- hexagonal Zn6Cu6Mg [P6/mmm, No. 191], (10-11) surface plane, 7.6 Å film: HSE06 near-Fermi-level density of states (DOS, window half-width ≈ 0.2 eV) 0.301 states/eV per atom
- cubic CoIrGe2 [Fm-3m, No. 225], (110) surface plane, 8.5 Å film: LDA near-Fermi-level density of states (DOS, window half-width ≈ 0.2 eV) 0.710 states/eV per atom, maximum local spin moment 0.343 μ_B
- tetragonal Ga2PdCaGe [I4mm, No. 107], (100) surface plane, 6.2 Å film: PBEsol+SOC near-Fermi-level density of states (DOS, window half-width ≈ 0.2 eV) 0.526 states/eV per atom
- MnPd4Cu4 [I4/mmm]: r2SCAN near-Fermi-level density of states (DOS, window half-width ≈ 0.2 eV) 0.335 states/eV per atom, spin polarisation near the Fermi level -10.30 %, maximum local spin moment 3.975 μ_B
- tetragonal CuRu4Nb3 [I4/mmm, No. 139]: HSE06 near-Fermi-level density of states (DOS, window half-width ≈ 0.2 eV) 0.190 states/eV per atom
- tetragonal MnSrGe [P4/nmm, No. 129], (100) surface plane, 7.9 Å film: HSE12 near-Fermi-level density of states (DOS, window half-width ≈ 0.2 eV) 0.286 states/eV per atom, spin polarisation near the Fermi level 15.42 %, maximum local spin moment 3.773 μ_B
- rock-salt TmAs [Fm-3m, No. 225]: BEEF-vdW near-Fermi-level density of states (DOS, window half-width ≈ 0.2 eV) 3.193 states/eV per atom, mean Fermi speed 1.228 10⁵ m/s, spin polarisation near the Fermi level -82.78 %, maximum local spin moment 1.496 μ_B
- hexagonal Au5Y3 [P-62m, No. 189], (10-10) surface plane, 12.6 Å film: N12 near-Fermi-level density of states (DOS, window half-width ≈ 0.2 eV) 0.769 states/eV per atom
- tetragonal Ni2ScB2C [I4/mmm, No. 139]: LDA near-Fermi-level density of states (DOS, window half-width ≈ 0.2 eV) 0.533 states/eV per atom
- monoclinic Ni6Sc2Si [C2/m, No. 12], (001) surface plane, 10.7 Å film: r2SCAN near-Fermi-level density of states (DOS, window half-width ≈ 0.2 eV) 0.570 states/eV per atom
- ZrPdAg [I4mm], (110) surface, 12.3 Å film: rev-vdW-DF2 near-Fermi-level density of states (DOS, window half-width ≈ 0.2 eV) 0.646 states/eV per atom
- Zr2TiVN4 [R3m], (11-20) surface, 4.6 Å film: HSE03 near-Fermi-level density of states (DOS, window half-width ≈ 0.2 eV) 0.487 states/eV per atom
- Ni4PtFeMn4, (110)-cut slab, about 9 Å thick (on the ordered crystal's own axes), with Pd for the outermost Mn: PBEsol near-Fermi-level density of states (DOS, window half-width ≈ 0.2 eV) 0.828 states/eV per atom, maximum local spin moment 3.704 μ_B
- cubic GaRhFeZr [F-43m, No. 216], (110) surface plane, 4.3 Å film: r²SCAN+SOC near-Fermi-level density of states (DOS, window half-width ≈ 0.2 eV) 0.652 states/eV per atom, maximum local spin moment 2.552 μ_B, largest magnitude of the atomic orbital moment μ_L 0.048 μ_B
- HfZr2TiN4 [P-6m2], (11-20) surface, 7.7 Å film: HSE06 near-Fermi-level density of states (DOS, window half-width ≈ 0.2 eV) 0.308 states/eV per atom
- CuAuPd4, (110)-cut slab, about 12 Å thick, with Cd for the outermost Au: optPBE-vdW near-Fermi-level density of states (DOS, window half-width ≈ 0.2 eV) 1.205 states/eV per atom